Calculated properties

Q: What does DFT (r2SCAN) give for Sc5P4As (Immm, #71)?
A: The V/N is 19.1 Å3/atom.

Task: estimate the DFT (PBEsol) result for In3AlBi4 (P-43m).
Answer: V/N 36.4 Å3/atom